Computed values

orthorhombic HgZn<sub>3</sub>Te<sub>4</sub> (mercury zinc telluride) (space group Pmn2<sub>1</sub>); r2SCAN; high-frequency dielectric constant ε<sub>∞</sub> (r2SCAN): 8.55
orthorhombic HfSi<sub>2</sub>O<sub>6</sub> (space group Pbcn); r2SCAN; net spin moment: 0.00 μB per atom
LiInSi (space group F-43m), temperature: 300, mass of: Li, mass: 1.0; Boltzmann equation in r²SCAN+rVV10, with Li's mass set to 1; relative coherence contribution to the lattice thermal conductivity at room temperature (BTE, r2SCAN, one element's mass changed): 0.19 %; four-phonon scattering fraction for heat-carrying modes at room temperature from the Boltzmann transport equation with r2SCAN and an altered atomic mass for one element: 33.9 %; phonon mean free path at 50% cumulative lattice thermal conductivity at room temperature (BTE, r2SCAN, one element's mass changed): 158.2 nm; BTE-calculated LTC along the a axis at room temperature using r2SCAN with one element assigned a different mass: 32.95 W/(m K); r2SCAN lattice thermal conductivity κ<sub>lat</sub> in the b direction at room temperature from the Boltzmann transport equation with one element's mass altered: 32.95 W/(m K); r²SCAN Boltzmann transport lattice thermal conductivity κ<sub>lat</sub> along c at room temperature with an artificial mass for one element: 32.95 W/(m K)
rhombohedral PbPtSe<sub>3</sub> (lead platinum selenide) (space group R-3); perturbation theory (r²SCAN); AMSET input high-frequency relative permittivity: 21.1
tetragonal CaLaCu<sub>2</sub>O<sub>4</sub> (calcium lanthanum copper oxide) (space group I4/mmm); r2SCAN; calculated band gap: 0.00 eV
trigonal ZnSi<sub>4</sub>C<sub>4</sub> (space group P-3m1); r2SCAN; bulk modulus K: 187 GPa
monoclinic SiO<sub>2</sub> (space group P2<sub>1</sub>); r2SCAN; first-step mass uptake from ice: 15.0 %
Li12Mg4Pd5Ge5Te3 (space group R3m); r²SCAN+rVV10, from the optical spectrum; Drude plasma energy ħω_p: 3.46 eV
orthorhombic GdAlWO<sub>6</sub> (gadolinium aluminum tungsten oxide) (space group Pna2<sub>1</sub>); r2SCAN; heat of formation: -3.08 eV per atom
monoclinic HfTiNb<sub>4</sub>O<sub>8</sub>N<sub>4</sub> (space group P2<sub>1</sub>); HSE06; calculated band gap: 3.00 eV
orthorhombic Fe<sub>2</sub>Ga<sub>3</sub>N<sub>5</sub> (iron gallium nitride) (space group Cmc2<sub>1</sub>); HSE06; calculated minimum vertical gap between the valence and conduction bands: 2.83 eV; calculated band gap in the presence of spin-orbit coupling: 2.73 eV
Ba2WO5 (space group Pca21); r2SCAN (remark: without LO-TO splitting); highest Γ-point phonon frequency: 926 cm⁻¹
Nb3SI7 (space group C2/m); r²SCAN+D4; heat of formation: -0.78 eV per atom
triclinic CuGaGeSiAs<sub>2</sub>P<sub>2</sub> (space group P1); HSE06; calculated band gap: 1.36 eV
orthorhombic GdScO<sub>3</sub>, U: 5, valence: 3; r²SCAN+U, with Gd³⁺ and U = 5 eV; energy position of the topmost occupied 4f state from r²SCAN+U: -4.9 eV; energy position of the first unoccupied 4f state from r²SCAN+U: 7.0 eV
InAlO3 (space group Pna21), (010) surface; r2SCAN; surface energy γ: 1.41 J m-2